Calculated properties

We ran DFT (LDA) on Y:Hf0.5Zr0.5O2 in the antipolar Pbca phase, 6.25 cation% Y, with compensating V_O on 1.56% of O sites (in-plane lattice fixed to the polar phase's (001) plane at -3% biaxial strain, most stable orientation of this phase, one Hf15Zr15Y2O63 special quasirandom structure) (remark: not checked against measurements) and found that its minimum pseudocubic lattice parameter is 4.862 angstrom, its intermediate pseudocubic lattice parameter is 5.051 angstrom and its longest edge of the pseudocubic cell is 5.256 angstrom. When Si-doped tetragonal Hf0.5Zr0.5O2 (P42/nmc) with 6.25% of the cation sites substituted (in-plane lattice fixed to the polar phase's (111) plane at -2% biaxial strain, most stable orientation of this phase, one Hf15Zr15Si2O64 special quasirandom structure) is calculated with DFT-r2SCAN (remark: not checked against measurements; the tetragonal cell is distorted, and is tetragonal only on average), the minimum pseudocubic lattice parameter is 5.061 angstrom, the intermediate pseudocubic lattice parameter is 5.105 angstrom and the longest edge of the pseudocubic cell is 5.240 angstrom. When P21/c Hf0.5Zr0.5O2 co-doped with 6.25% La and 3.12% Si on the cation sublattice, charge-compensated by vacancies on 1.56% of O sites (fully relaxed Zr15Hf14La2SiO63 supercell, one special quasi-random structure) is calculated with DFT-PBEsol (remark: not checked against measurements), the minimum pseudocubic lattice parameter is 5.167 angstrom, the intermediate pseudocubic lattice parameter is 5.214 angstrom and the longest edge of the pseudocubic cell is 5.327 angstrom. When Sr-doped monoclinic HfO2 (P21/c) with Sr on 6.25% of cation sites and charge-compensating vacancies on 3.12% of O sites (in-plane lattice fixed to the polar phase's (001) plane at +2% biaxial strain, most stable orientation of this phase, one Hf30Sr2O62 special quasirandom structure) is calculated with r²SCAN+rVV10 (remark: not checked against measurements), the minimum pseudocubic lattice parameter is 5.122 angstrom, the intermediate pseudocubic lattice parameter is 5.153 angstrom and the longest edge of the pseudocubic cell is 5.363 angstrom. When non-polar orthorhombic (Pbcn) HfO2 with Ga on 12.5% of the cation sites and Ta on 12.5% of the cation sites (stress-free, one quasi-random Hf24Ga4Ta4O64 cell) is calculated with r²SCAN+rVV10 (remark: not checked against measurements), the minimum pseudocubic lattice parameter is 4.842 angstrom, the intermediate pseudocubic lattice parameter is 5.137 angstrom and the longest edge of the pseudocubic cell is 5.673 angstrom. We ran r²SCAN+rVV10 on antipolar orthorhombic (Pbca) HfO2 with Ce on 25% of the cation sites (stress-free, one quasi-random Hf24Ce8O64 cell) and found that its minimum pseudocubic lattice parameter is 5.122 angstrom, its intermediate pseudocubic lattice parameter is 5.156 angstrom and its longest edge of the pseudocubic cell is 5.297 angstrom. When polar orthorhombic (Pca21) ZrO2 with Gd on 6.25% of the cation sites and compensating vacancies on 1.56% of the O sites (clamped to the polar phase's (001) plane at -1% biaxial strain, in its own lowest orientation, one quasi-random Zr30Gd2O63 cell) is calculated with DFT-PBEsol (remark: not checked against measurements), the minimum pseudocubic lattice parameter is 5.026 angstrom, the intermediate pseudocubic lattice parameter is 5.147 angstrom and the longest edge of the pseudocubic cell is 5.210 angstrom. When polar orthorhombic (Pca21) ZrO2 (in-plane lattice fixed to the polar phase's (001) plane at -1% biaxial strain, most stable orientation of this phase) is calculated with DFT-PBEsol (remark: not checked against measurements), the minimum pseudocubic lattice parameter is 5.000 angstrom, the intermediate pseudocubic lattice parameter is 5.105 angstrom and the longest edge of the pseudocubic cell is 5.204 angstrom. When Fe:Hf0.5Zr0.5O2 in the antipolar Pbca phase, 6.25 cation% Fe, with compensating V_O on 1.56% of O sites (fully relaxed Hf15Zr15Fe2O63 supercell, one special quasi-random structure) is calculated with DFT-r2SCAN (remark: not checked against measurements), the minimum pseudocubic lattice parameter is 5.021 angstrom, the intermediate pseudocubic lattice parameter is 5.082 angstrom and the longest edge of the pseudocubic cell is 5.231 angstrom. When Sc:Hf0.5Zr0.5O2 in the antipolar Pbca phase, 6.25 cation% Sc, with compensating V_O on 1.56% of O sites (in-plane lattice fixed to the polar phase's (001) plane at +3% biaxial strain, most stable orientation of this phase, one Hf15Zr15Sc2O63 special quasirandom structure) is calculated with DFT-r2SCAN (remark: not checked against measurements), the minimum pseudocubic lattice parameter is 4.913 angstrom, the intermediate pseudocubic lattice parameter is 5.202 angstrom and the longest edge of the pseudocubic cell is 5.415 angstrom. When tetragonal (P42/nmc) ZrO2 with La on 6.25% of the cation sites and F on 3.12% of the anion sites (stress-free, one quasi-random Zr30La2O62F2 cell) is calculated with DFT-HSE06 (remark: not checked against measurements), the minimum pseudocubic lattice parameter is 5.116 angstrom, the intermediate pseudocubic lattice parameter is 5.131 angstrom and the longest edge of the pseudocubic cell is 5.240 angstrom. We ran r²SCAN+rVV10 on Y:ZrO2 in the antipolar Pbca phase, 6.25 cation% Y, with compensating V_O on 1.56% of O sites (in-plane lattice fixed to the polar phase's (111) plane at -1% biaxial strain, most stable orientation of this phase, one Zr30Y2O63 special quasirandom structure) (remark: not checked against measurements) and found that its minimum pseudocubic lattice parameter is 5.034 angstrom, its intermediate pseudocubic lattice parameter is 5.096 angstrom and its longest edge of the pseudocubic cell is 5.252 angstrom. We ran DFT-PBEsol on Gd-doped tetragonal (P42/nmc) HfO2 with Gd on 12.5% of cation sites and compensating vacancies on 3.12% of O sites (in-plane lattice fixed to the polar phase's (001) plane at 0% biaxial strain, most stable orientation of this phase, one Hf28Gd4O62 special quasirandom structure) (remark: not checked against measurements; the tetragonal cell is distorted, and is tetragonal only on average) and found that its minimum pseudocubic lattice parameter is 5.063 angstrom, its intermediate pseudocubic lattice parameter is 5.121 angstrom and its longest edge of the pseudocubic cell is 5.250 angstrom. We ran r²SCAN+rVV10 on Ba-doped tetragonal (P42/nmc) Hf0.5Zr0.5O2 with Ba on 3.12% of cation sites and compensating vacancies on 1.56% of O sites (fully relaxed Zr16Hf15BaO63 supercell, one special quasi-random structure) (remark: not checked against measurements; the tetragonal cell is distorted, and is tetragonal only on average) and found that its minimum pseudocubic lattice parameter is 5.110 angstrom, its intermediate pseudocubic lattice parameter is 5.112 angstrom and its longest edge of the pseudocubic cell is 5.152 angstrom. When Y-doped tetragonal (P42/nmc) Hf0.5Zr0.5O2 with Y on 12.5% of cation sites and compensating vacancies on 3.12% of O sites (fully relaxed Hf14Zr14Y4O62 supercell, one special quasi-random structure) is calculated with r²SCAN+rVV10, the minimum pseudocubic lattice parameter is 5.107 angstrom, the intermediate pseudocubic lattice parameter is 5.111 angstrom and the longest edge of the pseudocubic cell is 5.149 angstrom. When antipolar orthorhombic (Pbca) HfO2 with uncompensated vacancies on 3.12% of the O sites (clamped to the polar phase's (111) plane at -2% biaxial strain, in its own lowest orientation, Hf32O62 cell) is calculated with DFT-PBEsol (remark: not checked against measurements), the minimum pseudocubic lattice parameter is 4.956 angstrom, the intermediate pseudocubic lattice parameter is 4.988 angstrom and the longest edge of the pseudocubic cell is 5.181 angstrom. We ran DFT-r2SCAN on monoclinic Hf0.5Zr0.5O2 (P21/c) alloyed with Ti at 6.25% of the metal sites (in-plane lattice fixed to the polar phase's (001) plane at -1% biaxial strain, most stable orientation of this phase, one Hf15Zr15Ti2O64 special quasirandom structure) (remark: not checked against measurements) and found that its minimum pseudocubic lattice parameter is 4.980 angstrom, its intermediate pseudocubic lattice parameter is 5.212 angstrom and its longest edge of the pseudocubic cell is 5.312 angstrom. We ran DFT (LDA) on antipolar orthorhombic (Pbca) HfO2 with Ca on 6.25% of the cation sites and Mo on 6.25% of the cation sites (stress-free, one quasi-random Hf28Ca2Mo2O64 cell) (remark: not checked against measurements) and found that its minimum pseudocubic lattice parameter is 4.955 angstrom, its intermediate pseudocubic lattice parameter is 5.012 angstrom and its longest edge of the pseudocubic cell is 5.174 angstrom. When P-doped m-HfO2 (space group P21/c), 12.5% P and 3.12% charge-compensating vacancies on the cation sites (fully relaxed Hf27P4O64 supercell, one special quasi-random structure) is calculated with r²SCAN+rVV10 (remark: not checked against measurements), the minimum pseudocubic lattice parameter is 5.104 angstrom, the intermediate pseudocubic lattice parameter is 5.121 angstrom and the longest edge of the pseudocubic cell is 5.301 angstrom. We ran r²SCAN+rVV10 on the antipolar Pbca phase of Hf0.5Zr0.5O2 with Gd and Ta substituted on 12.5% and 12.5% of the cation sites, respectively (fully relaxed Hf12Zr12Gd4Ta4O64 supercell, one special quasi-random structure) (remark: not checked against measurements) and found that its minimum pseudocubic lattice parameter is 5.041 angstrom, its intermediate pseudocubic lattice parameter is 5.097 angstrom and its longest edge of the pseudocubic cell is 5.256 angstrom. When In-doped monoclinic ZrO2 (P21/c) with In on 6.25% of cation sites and charge-compensating vacancies on 1.56% of O sites (in-plane lattice fixed to the polar phase's (111) plane at +2% biaxial strain, most stable orientation of this phase, one Zr30In2O63 special quasirandom structure) is calculated with DFT-PBEsol (remark: not checked against measurements), the minimum pseudocubic lattice parameter is 4.970 angstrom, the intermediate pseudocubic lattice parameter is 5.136 angstrom and the longest edge of the pseudocubic cell is 5.331 angstrom. We ran DFT (LDA) on tetragonal (P42/nmc) ZrO2 co-doped with 3.12 at.% Y and 3.12 at.% Ta (cation basis) (fully relaxed Zr30YTaO64 supercell, one special quasi-random structure) (remark: not checked against measurements) and found that its minimum pseudocubic lattice parameter is 5.034 angstrom, its intermediate pseudocubic lattice parameter is 5.040 angstrom and its longest edge of the pseudocubic cell is 5.113 angstrom. When Ti-doped polar orthorhombic ZrO2 (Pca2₁) with Ti on 6.25% of cation sites (in-plane lattice fixed to the polar phase's (111) plane at -2% biaxial strain, most stable orientation of this phase, one Zr30Ti2O64 special quasirandom structure) is calculated with r²SCAN+rVV10 (remark: not checked against measurements), the minimum pseudocubic lattice parameter is 5.011 angstrom, the intermediate pseudocubic lattice parameter is 5.025 angstrom and the longest edge of the pseudocubic cell is 5.215 angstrom. When Pbca-phase ZrO2:Ge (Ge on 6.25% of cation sites) containing uncompensated vacancies on 3.12% of O sites (fully relaxed Zr30Ge2O62 supercell, one special quasi-random structure) is calculated with DFT (LDA) (remark: not checked against measurements), the minimum pseudocubic lattice parameter is 4.976 angstrom, the intermediate pseudocubic lattice parameter is 5.055 angstrom and the longest edge of the pseudocubic cell is 5.216 angstrom.